DFT results

* SbTeSe4 [P-1]: r2SCAN+rVV10 largest {hkl} Wulff area fraction 30 %, elongation of the equilibrium morphology 1.38, ECS sphericity 0.86
* Tm4GaS3 [I4/mmm]: r2SCAN+rVV10 (remark: 89% if the elements aren't told apart) largest {hkl} Wulff area fraction 60 %
* TiMoN2 [Pmmn]: r²SCAN (remark: 65% if the elements aren't told apart) largest {hkl} Wulff area fraction 53 %
* LiAc2Ge3 [Fmmm]: r2SCAN+rVV10 (remark: 57% if the elements aren't told apart) largest {hkl} Wulff area fraction 39 %
* Mg4AgIn7 [C2/m]: r2SCAN+rVV10 (remark: 71% if the elements aren't told apart) largest {hkl} Wulff area fraction 39 %
* CuGe2As3 [Cc]: r2SCAN+rVV10 (remark: 30% if the elements aren't told apart) largest {hkl} Wulff area fraction 14 %
* Ni2Pd [Immm]: r²SCAN (remark: 69% if the elements aren't told apart) largest {hkl} Wulff area fraction 36 %
* Mg2Cu3Zn [P-3m1]: r2SCAN+rVV10 (remark: 78% if the elements aren't told apart) largest {hkl} Wulff area fraction 43 %
* Sc2TaN3 [Pnma]: r²SCAN (remark: 98% if the elements aren't told apart) largest {hkl} Wulff area fraction 63 %
* Y3MgZn4 [R-3m]: r2SCAN+rVV10 (remark: 47% if the elements aren't told apart) largest {hkl} Wulff area fraction 28 %
* ScZr2N3 [Immm]: r2SCAN+rVV10 (remark: 98% if the elements aren't told apart) largest {hkl} Wulff area fraction 66.8 %
* Ti5NbC3 [C2/m]: r²SCAN (remark: 72% if the elements aren't told apart) largest {hkl} Wulff area fraction 48 %
* Mg2Ag5Cd [P4/mmm]: r2SCAN+rVV10 (remark: 45% if the elements aren't told apart) largest {hkl} Wulff area fraction 26 %
* PbSnSe2 [R-3m]: r2SCAN+rVV10 (remark: 66% if the elements aren't told apart) largest {hkl} Wulff area fraction 34 %
* TaW7 [P4/mmm]: r²SCAN (remark: 51% if the elements aren't told apart) largest {hkl} Wulff area fraction 34 %
* YZr2N3 [I4/mmm]: PBEsol (remark: 100% if the elements aren't told apart) largest {hkl} Wulff area fraction 67 %
* La4Sb2Te [I-42d]: r2SCAN+rVV10 (remark: 41% if the elements aren't told apart) largest {hkl} Wulff area fraction 18 %
* La4P3S [Cmmm]: r2SCAN+rVV10 (remark: 100% if the elements aren't told apart) largest {hkl} Wulff area fraction 67 %
* Mn3Ga2O8 [C2/m]: r²SCAN largest {hkl} Wulff area fraction 39 %, E_f of a 5 nm nanoparticle -1.950 eV per atom
* La5YS8 [I-4]: r2SCAN+rVV10 (remark: 66% if the elements aren't told apart) largest {hkl} Wulff area fraction 22 %
* MnFeCo2 [P4/mmm]: r²SCAN (remark: 33% if the elements aren't told apart) largest {hkl} Wulff area fraction 22 %
* Sc3SbSe2 [C2/c]: r2SCAN+rVV10 (remark: 100% if the elements aren't told apart) largest {hkl} Wulff area fraction 67 %
* Nb3Mo7 [C2/m]: r²SCAN (remark: 63% if the elements aren't told apart) largest {hkl} Wulff area fraction 22.6 %
* Mg2ZnSe2S [Cc]: r2SCAN+rVV10 largest {hkl} Wulff area fraction 33 %, ECS sphericity 0.905
* Si2Se [P2/c]: r²SCAN largest {hkl} Wulff area fraction 86 %, flatness of the equilibrium crystal shape 10.26, elongation of the equilibrium morphology 1.367, ECS sphericity 0.40
* MgTi4N5 [Immm]: r²SCAN (remark: 100% if the elements aren't told apart) largest {hkl} Wulff area fraction 67.2 %
* La5BiTe4 [I4/mmm]: r2SCAN+rVV10 (remark: 100% if the elements aren't told apart) largest {hkl} Wulff area fraction 66 %
* Ru6Al5Ge [Cmmm]: r2SCAN+rVV10 (remark: 71% if the elements aren't told apart) largest {hkl} Wulff area fraction 44 %
* Lu4TiN5 [Immm]: r²SCAN (remark: 100% if the elements aren't told apart) largest {hkl} Wulff area fraction 68 %
* MgTi3N4 [Cmmm]: r²SCAN (remark: 100% if the elements aren't told apart) largest {hkl} Wulff area fraction 66 %
* ZrMnAl [Amm2]: r²SCAN (remark: 35% if the elements aren't told apart) largest {hkl} Wulff area fraction 21 %